First-principles data

Within HSE06 on r2SCAN geometries, an O atom (bonded to 2 Ga and 1 Zn; 2.56 Å from the defect) at an O vacancy (charge +2; the missing O was bonded to 1 In, 1 Ga and 1 Zn; nearest metals In at 2.3 Å, Zn at 2.4 Å, Ga at 2.7 Å, Zn at 2.9 Å and Zn at 3.5 Å) in a-InGaZnO4 (low density, 4.75 g/cc) (remark: such values missed their lab check; a learned potential made the glass; includes a lasting rearrangement of the glass) is found to have a nuclear quadrupole coupling constant C_Q of ¹⁷O of 6.05 MHz.
An O atom (bonded to 4 Zn; 3.73 Å from the defect) at interstitial H (charge -1; as a hydroxyl; nearest metals Zn at 2.3 Å, Zn at 2.5 Å, Zn at 2.6 Å, In at 2.7 Å and Zn at 3.0 Å) in a-InZnO (In:Zn = 1:3) was studied in r²SCAN (remark: such values missed their lab check; a learned potential made the glass; it may ionize in a larger cell; metals trap two of the electrons, and in HSE06 such forms are almost never as stable as charge +1), where its nuclear quadrupole coupling constant C_Q of ¹⁷O equals -1.71 MHz and its electric-field-gradient (EFG) asymmetry η equals 0.89.
Within HSE06 on r2SCAN geometries, an O atom (bonded to 1 In, 1 Ga and 2 Zn at 1.90 to 2.12 Å) in amorphous oxide with a metal composition of In:Ga:Zn = 5:1:6 (defect-free, melt-quenched sample 2) (remark: such values missed their lab check; a learned potential made the glass) is found to have a nuclear quadrupole coupling constant C_Q of ¹⁷O of -1.37 MHz.
Within HSE06 on r2SCAN geometries, an O atom (bonded to 2 In and 1 Ga; 3.21 Å from the defect) at an O vacancy (charge 0; the missing O was bonded to 2 In, 1 Ga and 1 Zn; nearest metals In at 1.4 Å, Ga at 1.7 Å, Zn at 2.5 Å, In at 2.5 Å and In at 3.7 Å) in amorphous oxide with a metal composition of In:Ga:Zn = 3:1:1 (remark: such values missed their lab check; a learned potential made the glass) is found to have a nuclear quadrupole coupling constant C_Q of ¹⁷O of 4.73 MHz.
Within r²SCAN, an O atom (bonded to 1 In, 1 Ga and 1 Zn at 1.85 to 1.99 Å) in amorphous oxide with a metal composition of In:Ga:Zn = 1:1:4 (defect-free, melt-quenched sample 3) (remark: such values missed their lab check; a learned potential made the glass) is found to have a nuclear quadrupole coupling constant C_Q of ¹⁷O of 5.32 MHz and an electric-field-gradient (EFG) asymmetry η of 0.70.
Within HSE06 on r2SCAN geometries, an O atom (bonded to 1 In, 1 Ga and 2 Zn; 3.48 Å from the defect) at an O vacancy holding one H (charge -1; as H on metal; the missing O was bonded to 2 In, 1 Ga and 1 Zn; nearest metals In at 2.0 Å, Zn at 2.0 Å, Ga at 2.5 Å, In at 2.6 Å and Zn at 3.1 Å) in amorphous oxide with a metal composition of In:Ga:Zn = 1:3:6 (remark: such values missed their lab check; a learned potential made the glass; the structure isn't a minimum in HSE06; metals trap two of the electrons, and in HSE06 such forms are almost never as stable as charge +1; includes a lasting rearrangement of the glass; the sign means little, as η is near 1) is found to have a nuclear quadrupole coupling constant C_Q of ¹⁷O of 1.45 MHz.
Within LAK on r2SCAN geometries, an O atom (bonded to 1 In and 3 Zn; 2.68 Å from the defect) at an O vacancy holding two H (charge 0; as two H on metals; the missing O was bonded to 3 In and 1 Zn; nearest metals Zn at 1.9 Å, In at 2.1 Å, In at 2.2 Å, In at 2.7 Å and Zn at 3.2 Å) in a-InZnO (In:Zn = 1:1) (remark: such values missed their lab check; a learned potential made the glass) is found to have a nuclear quadrupole coupling constant C_Q of ¹⁷O of -1.45 MHz.
Within HSE06 on r2SCAN geometries, an O atom (bonded to 2 In and 1 Zn; 3.14 Å from the defect) at an O vacancy holding one H (charge +1; as H on metal; the missing O was bonded to 2 In, 1 Ga and 1 Zn; nearest metals In at 2.0 Å, In at 2.2 Å, Ga at 2.3 Å, Zn at 2.9 Å and Ga at 3.3 Å) in amorphous oxide with a metal composition of In:Ga:Zn = 3:1:2 (remark: such values missed their lab check; a learned potential made the glass) is found to have a nuclear quadrupole coupling constant C_Q of ¹⁷O of 4.41 MHz.
An O atom (bonded to 2 In and 1 Ga; 2.92 Å from the defect) at interstitial H (charge -1; as a hydroxyl; nearest metals In at 2.4 Å, In at 2.5 Å, In at 2.6 Å, Ga at 2.8 Å and In at 3.1 Å) in a-InGaO (In:Ga = 2:1) was studied in r²SCAN (remark: such values missed their lab check; a learned potential made the glass; the structure isn't a minimum in HSE06; it may ionize in a larger cell; metals trap two of the electrons, and in HSE06 such forms are almost never as stable as charge +1), where its nuclear quadrupole coupling constant C_Q of ¹⁷O equals 3.64 MHz and its electric-field-gradient (EFG) asymmetry η equals 0.43.
Within r2SCAN with semicore states, an O atom (bonded to 1 In and 2 Ga at 1.88 to 2.14 Å) in a-InGaO (In:Ga = 1:1) (defect-free, melt-quenched sample 2) (remark: such values missed their lab check; a learned potential made the glass) is found to have a nuclear quadrupole coupling constant C_Q of ¹⁷O of 4.65 MHz.
Within r²SCAN, an O atom (bonded to 1 Ga and 3 Zn at 1.86 to 2.16 Å) in a-GaZnO (Ga:Zn = 1:2) (defect-free, melt-quenched sample 2) (remark: such values missed their lab check; a learned potential made the glass) is found to have a nuclear quadrupole coupling constant C_Q of ¹⁷O of 1.99 MHz and an electric-field-gradient (EFG) asymmetry η of 0.52.
Within HSE06 on r2SCAN geometries, an O atom (bonded to 3 In and 1 Ga; 2.96 Å from the defect) at interstitial H (charge -1; as H on metal; nearest metals In at 1.8 Å, Ga at 2.2 Å, Ga at 2.7 Å, Zn at 3.1 Å and In at 3.1 Å) in amorphous oxide with a metal composition of In:Ga:Zn = 1:2:1 (remark: such values missed their lab check; a learned potential made the glass; usually not the lowest form at this charge; the sign means little, as η is near 1) is found to have a nuclear quadrupole coupling constant C_Q of ¹⁷O of -3.19 MHz.
An O atom (bonded to 1 In, 1 Ga and 1 Zn at 1.85 to 2.17 Å) in amorphous In-Ga-Zn oxide (In:Ga:Zn = 1:3:2) (defect-free, quenched sample 1) was studied in LAK on r2SCAN geometries (remark: such values missed their lab check; a learned potential made the glass), where its nuclear quadrupole coupling constant C_Q of ¹⁷O equals 5.79 MHz.
Within LAK on r2SCAN geometries, an O atom (bonded to 3 Ga; 3.48 Å from the defect) at an O vacancy holding one H (charge +1; as H on metal; the missing O was bonded to 3 Ga; nearest metals Ga at 1.7 Å, Ga at 1.9 Å, Ga at 2.5 Å, Ga at 3.1 Å and Ga at 3.5 Å) in amorphous Ga2O3 (remark: such values missed their lab check; a learned potential made the glass) is found to have a nuclear quadrupole coupling constant C_Q of ¹⁷O of 5.43 MHz.
An O atom (bonded to 2 In and 1 Ga at 1.81 to 2.25 Å) in amorphous oxide with a metal composition of In:Ga:Zn = 4:2:3 (defect-free, melt-quenched sample 4) was studied in LAK on r2SCAN geometries (remark: such values missed their lab check; a learned potential made the glass), where its nuclear quadrupole coupling constant C_Q of ¹⁷O equals 3.58 MHz.
An O atom (bonded to 2 Ga and 1 Zn; 2.53 Å from the defect) at an O vacancy (charge 0; the missing O was bonded to 2 Ga and 1 Zn; nearest metals Ga at 1.6 Å, Ga at 1.8 Å, Zn at 2.5 Å, Ga at 3.0 Å and Ga at 3.3 Å) in amorphous Ga-Zn oxide (Ga:Zn = 5:1) was studied in LAK on r2SCAN geometries (remark: such values missed their lab check; a learned potential made the glass), where its nuclear quadrupole coupling constant C_Q of ¹⁷O equals 5.51 MHz.
Within r²SCAN, an O atom (bonded to 2 In and 1 Ga; 3.90 Å from the defect) at interstitial H (charge -1; as H on metal; nearest metals In at 1.8 Å, Ga at 1.9 Å, Zn at 3.3 Å, In at 3.4 Å and In at 3.4 Å) in amorphous oxide with a metal composition of In:Ga:Zn = 2:2:1 (remark: such values missed their lab check; a learned potential made the glass; usually not the lowest form at this charge; includes a lasting rearrangement of the glass) is found to have a nuclear quadrupole coupling constant C_Q of ¹⁷O of 3.39 MHz and an electric-field-gradient (EFG) asymmetry η of 0.78.
An O atom (bonded to 3 In and 1 Zn; 2.71 Å from the defect) at interstitial H (charge -1; as H on metal; nearest metals Zn at 1.7 Å, In at 1.7 Å, Zn at 2.5 Å, In at 3.1 Å and In at 3.3 Å) in amorphous oxide with a metal composition of In:Ga:Zn = 5:1:3 was studied in LAK on r2SCAN geometries (remark: such values missed their lab check; a learned potential made the glass; usually not the lowest form at this charge), where its nuclear quadrupole coupling constant C_Q of ¹⁷O equals 2.19 MHz.
An O atom (bonded to 3 In; 3.55 Å from the defect) at interstitial H (charge -1; as H on metal; nearest metals In at 2.0 Å, In at 2.0 Å, In at 2.6 Å, In at 2.8 Å and In at 3.4 Å) in In2O3 in the amorphous state was studied in r²SCAN (remark: such values missed their lab check; a learned potential made the glass; usually not the lowest form at this charge), where its nuclear quadrupole coupling constant C_Q of ¹⁷O equals 4.42 MHz and its electric-field-gradient (EFG) asymmetry η equals 0.10.
An O atom (bonded to 3 In; to 4 In without the defect; 3.77 Å from the defect) at an O vacancy holding one H (charge -1; as H on metal; the missing O was bonded to 3 In and 1 Ga; nearest metals In at 1.8 Å, In at 2.4 Å, Ga at 2.6 Å, In at 3.5 Å and In at 3.6 Å) in amorphous In-Ga-Zn oxide (In:Ga:Zn = 2:1:1) was studied in r²SCAN (remark: such values missed their lab check; a learned potential made the glass; it may ionize in a larger cell; metals trap two of the electrons, and in HSE06 such forms are almost never as stable as charge +1; includes a lasting rearrangement of the glass), where its nuclear quadrupole coupling constant C_Q of ¹⁷O equals 3.36 MHz and its electric-field-gradient (EFG) asymmetry η equals 0.69.
An O atom (bonded to 1 In, 1 Ga and 2 Zn; 2.76 Å from the defect) at interstitial H (charge +1; as a hydroxyl; nearest metals Ga at 2.3 Å, Zn at 2.4 Å, Zn at 2.5 Å, Zn at 2.6 Å and In at 3.1 Å) in amorphous oxide with a metal composition of In:Ga:Zn = 1:1:2 was studied in LAK on r2SCAN geometries (remark: such values missed their lab check; a learned potential made the glass), where its nuclear quadrupole coupling constant C_Q of ¹⁷O equals 2.26 MHz.
Within HSE06 on r2SCAN geometries, an O atom (bonded to 3 In; 2.77 Å from the defect) at an O vacancy holding one H (charge +1; as H on metal; the missing O was bonded to 3 In and 1 Zn; nearest metals In at 2.0 Å, Zn at 2.5 Å, In at 2.6 Å, In at 2.8 Å and In at 3.0 Å) in amorphous In-Zn oxide (In:Zn = 5:1) (remark: such values missed their lab check; a learned potential made the glass) is found to have a nuclear quadrupole coupling constant C_Q of ¹⁷O of 5.79 MHz.
Within HSE06 on r2SCAN geometries, an O atom (bonded to 2 In and 1 Ga; 3.13 Å from the defect) at an O vacancy holding one H (charge +1; as H on metal; the missing O was bonded to 3 In; nearest metals In at 1.8 Å, In at 2.2 Å, In at 2.3 Å, In at 3.2 Å and In at 3.6 Å) in amorphous In-Ga-Zn oxide (In:Ga:Zn = 10:1:1) (remark: such values missed their lab check; a learned potential made the glass) is found to have a nuclear quadrupole coupling constant C_Q of ¹⁷O of 6.54 MHz.
An O atom (bonded to 1 In, 1 Ga and 2 Zn; 2.95 Å from the defect) at an O vacancy holding two H (charge 0; as two H on metals; the missing O was bonded to 2 In, 1 Ga and 1 Zn; nearest metals Zn at 1.9 Å, In at 2.2 Å, Ga at 2.3 Å, In at 2.6 Å and Zn at 3.1 Å) in amorphous oxide with a metal composition of In:Ga:Zn = 2:1:2 was studied in HSE06 on r2SCAN geometries (remark: such values missed their lab check; a learned potential made the glass; includes a lasting rearrangement of the glass), where its nuclear quadrupole coupling constant C_Q of ¹⁷O equals -2.25 MHz.